First-principles data

When H atom adsorbed on Rh(111) at a H precoverage of 7.9 nm⁻² (1.01 nm² surface supercell) is calculated with rev-vdW-DF2, the shortest adsorbate-to-substrate H–Rh bond distance is 1.84 angstrom.